hybrid DFT (HSE06) run on sapphire (aluminium oxide), substitutional C impurity at the O site complexed with a substitutional Ga impurity at the Al site, charge +3, spin 1/2, about C1 symmetry, nucleus: Al with 5 O at 1.76 to 2.08 Å and 1 C at 2.16 Å, 2.16 Å from the atom with the most spin (remark: the isotropic part lacks core polarization) finished: principal ²⁷Al hyperfine value (smallest in size) = 24.2 MHz, principal ²⁷Al hyperfine value (middle in size) = 24.8 MHz, principal ²⁷Al hyperfine value (largest in size) = 40.0 MHz
hybrid DFT (HSE06) run on aluminum nitride, substitutional Si impurity at the Al site complexed with a substitutional Zr impurity at the Al site, charge 0, spin 1, about C1 symmetry, nucleus: Al with 4 N at 1.87 to 1.92 Å, 2.88 Å from the atom with the most spin (remark: the isotropic part lacks core polarization) finished: principal ²⁷Al hyperfine value (smallest in size) = 6.22 MHz, principal ²⁷Al hyperfine value (middle in size) = 6.68 MHz, principal ²⁷Al hyperfine value (largest in size) = 8.24 MHz